Calculated properties

| Formula | Symmetry | Functional | Result |
|---|---|---|---|
| CrPdAu6 | C2/m | SevenNet-l3i5 (machine-learned potential) | G_VRH 20.46 GPa; Hill-averaged Young's modulus 58.52 GPa; Voigt-Reuss-Hill Poisson ratio ν_VRH 0.430; polycrystalline longitudinal sound velocity 3.219 km s⁻¹; polycrystalline shear wave velocity 1.129 km s⁻¹; θ_D from elastic constants 147.6 K |
| LaZrPd2Ge2 | P-3m1 | MACE-MPA-0 (machine-learned potential) | G_VRH 43.77 GPa; Hill-averaged Young's modulus 114.2 GPa; C11 196.1 GPa; C12 88.16 GPa; C13 61.90 GPa; C33 110.8 GPa |